Simulation summary

rev-vdW-DF2 run on otherwise hydrogen-saturated 2×1 silicon (001) surface, band of the symmetric Si-H stretch of SiH3 bonded to Ge (one mode per cell) at the reacting site after the step SiH4(g) → SiH3* + H* (at the two atoms of one dimer (bare Ge and bare Ge)), computational cell 2.4 nm² in area (remark: the product may have lower forms) finished: mean length of the bonds involved in the stretch = 1.496 Å
r2SCAN+rVV10 run on bare α-quartz SiO2(0001), closed by siloxane bridges, band of the Hf-O stretch of O bonded to Hf and Si (mixed with the Si-O stretch of O bonded to Hf and Si; one mode per cell) at the reacting site after the step Hf(NEtMe)4 → Hf(NEtMe)3* + NEtMe*, computational cell 1.4 nm² in area (remark: the product may have lower forms) finished: mean length of the bonds involved in the stretch = 1.940 Å, interatomic force constant along the bond axis, from the Cartesian Hessian = 21.2 eV/Å², relative contribution of the named vibration to the band = 34 %